Crystal	Symmetry	System	Theory	Remark	Thermopower at 600 K for a doping level of 1e+18 cm⁻³ [uV/K]	Thermopower at 600 K for a doping level of 1e+19 cm⁻³ [uV/K]	Thermopower at 600 K for a doping level of 1e+20 cm⁻³ [uV/K]	Thermopower at 600 K for a doping level of 1e+21 cm⁻³ [uV/K]
AlSiTe3	P-31m	electron transport	HSE06 + SOC	-	-603	-406	-220	-84
rock-salt yttrium nitride	Fm-3m	electron transport	r2SCAN + SOC	The undoped crystal's own electrons and holes change the coefficient by 10 μV/K or more up to 10¹⁸ per cm³ at 600 K and up to 10¹⁹ at 900 K, and the second set's often at heavier doping and lower temperature too. Those values hang on the gap, and on giving electrons and holes the same relaxation time. r2SCAN usually makes a gap too narrow. HSE06 gives these bands a gap of 1.07 eV	-493	-331	-151	-45
Ba3SeS2	Immm	electron transport	HSE06 + SOC	-	-588	-390	-200	-62
BiAuOS	C2/m	holes	HSE06 + SOC	-	66	132	148	49
HfSnO3	R-3	holes	r2SCAN + SOC	-	512	316	139	37
YCo(CN)6	P63/mmc	electrons	r2SCAN + SOC	-	-692	-494	-301	-139
n = 2 Ruddlesden–Popper Ba3Hf2S7	-	holes	HSE06 + SOC	-	698	501	310	160
double perovskite Ba2DySbO6	-	holes	HSE06	-	813	615	417	220
Y3TaO7	P-1	holes	HSE06 + SOC	-	778	579	382	191
SrCuScSeS2	Cmcm	holes	HSE06 + SOC	-	595	399	222	90
Nb2PdS5	C2/m	electrons	r2SCAN + SOC	The undoped crystal's own electrons and holes change the coefficient by 10 μV/K or more up to 10²⁰ per cm³ at 300 K, up to 10²¹ at 600 K and up to 10²¹ at 900 K, and the second set's often at heavier doping and lower temperature too. Those values, of which some even have their sign reversed, hang on the overlap, and on giving electrons and holes the same relaxation time. r2SCAN can close a real gap. HSE06 gives these bands no gap	-9	-10	-13	-38
SrTiO3	Imma	electrons	r2SCAN + SOC	-	-712	-514	-318	-140